DFT results

Compound & Space group & System & Theory & Remark & Result \\
\hline
reaction HfCp2Cl2* → Hf(cyclo[CCHCHCHCH])CpCl2* + H* on Si-terminated HfSi(210) (axes b < c < a) & - & - & optB88-vdW//rev-vdW-DF2 & this method puts whole depositions too far uphill; an adsorbate's ring lies on the surface, and has nearly left its metal & surface reaction energy ΔE, each adsorbate in its own cell 0.11 eV \\
Ta$_2$AlC & #194 & Li dopant on a Ta site (LiTa) & DFT-r2SCAN & - & atomic magnetic moment of lithium 0 Bohr magnetons; relaxation volume -0.3 Å³; closest Li-C contact 2.15 angstrom \\
bare Rh(111) & - & C atom (in CH3N; bonded to 3 H and N) of the adsorbed product of the step NMe2* → NMe* + CH3* (earlier: NMe2 is adsorbed alone), coverage 1.01 per nm² & RPBE ΔSCF on r²SCAN+rVV10 geometries & its lab check passed, but had no case like this; the product may have lower forms & C 1s core-level binding energy (CLBE, Fermi-level reference, aligned to one measured peak) 285.24 eV \\
InAl3As4 & P-43m & interstitial W, an ordered alloy & DD-RSH-CAM & a lower state may be missing; this method missed its lab check on levels & 300 K emission peak width (FWHM) for capture of a VBM hole by the 0 charge state 0.23 eV \\
Si vacancy with added 3 H near the interface of SiO2 on the polar faces of 4H-SiC & - & at a depth of 0.7 Å in 4H-SiC, measured from interface 1 between its Si face (0001) and SiO$_2$ & DFT-HSE06 & one site in one model; the passivant doesn't stay bonded at the defect; the defect moves or rebonds away from this site; its rebonding leaves an atom further out short of a bond; its depth differs with its charge; this method missed its lab check & isotropic C$\bar{1}$3 hyperfine coupling of the atom with the largest spin density, charge state +4 106.3 MHz \\
HfS$_2$ (P-3m1) with 1.04% N substitution for S (3.1×10²⁰ cm⁻³) & - & bulk layered host at its undoped r2SCAN+rVV10 lattice constants, regularly spaced neutral dopants, without spin-orbit effects & TASK on r²SCAN+rVV10 geometries & not checked against measurements & number of mobile holes per impurity atom 1 \\
CH$_3$ on Al/Ni-terminated NiAl(110) with 5.3 preadsorbed Al(CH$_3$) per nm² & - & lateral cell area: 0.94 nm² & r²SCAN+rVV10//rev-vdW-DF2 & the same calculation in rev-vdW-DF2 missed its lab check on clean surfaces & adsorbate binding energy (negative = attractive) -1.32 eV; change in adsorption energy relative to the clean surface (positive = weaker binding) 0.37 eV \\
indium zinc oxide (amorphous, 5 In per 1 Zn) & - & O atom (neighbours In at 2.10 Å (which has 5 O), In at 2.17 Å (5 O), In at 2.27 Å (6 O), In at 2.34 Å (5 O); 2.79 Å from the defect) at an O vacancy with one H 3.6 Å away (charge 0; as H on metal; the missing O was bonded to 4 In; the metals nearest to the vacant site are In at 2.0 Å, In at 2.2 Å, In at 2.4 Å, In at 2.5 Å and In at 3.5 Å) & DFT-r2SCAN & a learned potential made the glass; it may ionize in a larger cell; this form is never the stable one in HSE06 & N$_s$↑ − N$_s$↓ in the atom's PAW sphere 0.004 electrons; atomic p spin population (PAW sphere) 0.034 electrons \\
the reaction SiH2I2* → SiH2I* + I* on Si-terminated TaSi2(10-12) precovered with 7.9 Br per nm² & - & 1.53 nm² cell & harmonic transition-state theory on rev-vdW-DF2 & this method missed its lab check on clean surfaces' barriers; the surface itself rearranges; an adsorbed state may be short-lived; it may split as it lands; the layer has a lower arrangement that the search missed; the layer rearranges into a higher form than its reference, and a lower one may exist; may include a further rebuilding of the surface; only an estimate, as no saddle converged & decadic logarithm of the forward rate coefficient in s⁻¹ at 200 °C -13.9; decadic logarithm of the forward rate coefficient in s⁻¹ at 300 °C -9.4; decadic logarithm of the forward rate coefficient in s⁻¹ at 400 °C -6.3 \\
gaseous RuOCl2(CO)2 & - & - & PW6B95-D3(BJ)//ωB97X-D3(BJ) & spin-contaminated; a ground state's spin is unsure & triplet energy relative to the singlet state -0.3 kJ mol⁻¹ \\
Zn$_2$SnO$_4$ (P$_{4122}$) with 12.5% of the Zn sites occupied by Ta (3.1×10²¹ cm⁻³) & - & ordered neutral dopant array, site with 6 oxygen neighbours, undoped r2SCAN cell, site symmetry 1 & DFT-r2SCAN & not checked against measurements & mean stress-free linear lattice strain 1.079 %; relative change in lattice parameter c on relaxing the cell 1.824 %; relative linear expansion perpendicular to c expected on cell optimization 0.706 %; lattice strain Δa/a$_0$ normalised by the number of dopant atoms per unit volume 3.49 Å³; calculated band gap change due to dopant-induced lattice strain alone -0.157 eV \\
amorphous In-Ga-Zn-O (In:Ga:Zn = 3:2:1) & - & O atom (bonded to 2 In and 2 Ga at 1.88 to 2.34 Å), melt-quench model no. 7, without defects & LAK on r²SCAN geometries & such values missed their lab check; a learned potential made the glass & NQCC C_Q for ¹⁷O 2.89 MHz \\
tetragonal P4mm KNbO$_3$(001) ferroelectric capacitor with V(001) electrodes under short-circuit boundary conditions & - & 16 cation planes thick, ending in NbO2 below and KO above, bcc V strained to fit the film, abrupt single-domain model, polarized away from the top interface & r²SCAN+rVV10 & not checked against measurements; the electrode is strained by up to 5.8%; carriers spilled into the film in r2SCAN+rVV10, so barriers and fields reflect a pinned band edge, not the interface & bulk-normalized out-of-plane polarization at the film's midplane 102 % \\
BPSG with an atomic ratio B:P:Si = 3:2:14 (modeled as Si$_{28}$B$_6$P$_4$O$_{75}$) & - & reaction Si-O + HCl → Si-Cl + H-O of one molecule with one Si-O bond, one scissile bond of 1.61 Å selected for a low-lying transition state, with 4 O around the target Si and 2 Si around the leaving O, whose other bond is at 140° to it & r²SCAN+rVV10 & the glass is a bond-switching model & zero-point vibrational energy correction for the pre-reactive complex with respect to the separated molecule and glass 0.07 eV \\
Ag at an Pd site in a-Pd$_{80}$Si$_{20}$ & - & average over sites & PBEsol on r²SCAN geometries & not checked against measurements; a learned potential made the glass & substitutional defect formation energy (bulk Ag and bulk Pd reservoirs) 0.55 eV \\
I adatom on Ru(0001) precovered with 5.9 CH$_3$ per nm² & - & lateral cell area: 1.02 nm² & rev-vdW-DF2 & - & d$_{min}$(I–Ru), adsorbate I to surface Ru 2.74 angstrom \\